Calculations on an In atom (neighbours O at 2.10, 2.10, 2.19, 2.21, 2.22 and 2.35 Å; nearest metal In at 3.23 Å; 4.65 Å from the defect) at an O vacancy holding one H (charge 0; as H on metal; the missing O was bonded to 2 In and 1 Zn; nearest metals In at 1.9 Å, In at 2.3 Å, Zn at 2.4 Å, In at 3.2 Å and Zn at 3.3 Å) in amorphous InGaZnO4 with a low mass density of 5.53 g cm⁻³ with LAK on r2SCAN geometries (remark: a learned potential made the glass; this form is never the stable one in HSE06) yield an atomic s spin population ρs in the PAW sphere of 0.002 electrons, a l = 1 projected spin population in the atom's PAW augmentation sphere of 0.000 electrons and a d contribution to the atomic spin moment inside the PAW sphere of 0.001 electrons.

With r2SCAN+rVV10, we obtain for bis(cyclopentadienyl)cobalt adsorbed on SiOCH model surface of methylated a-SiO2 (2.8 Si-CH3/nm², 1.4 OH/nm²) (cell footprint 1.45 nm²) (remark: one patch of a glass that a learned potential made; the slab may have a lower form) a μ_cell(after adsorption) − μ_cell(before adsorption), positive for the positive end outward of 0.07 e Å, a zero-point correction to the adsorption energy, ΔE_ZPE of 0.06 eV and a ΔS_ads^harm at 250 °C, 1 bar of -174 J/(mol K).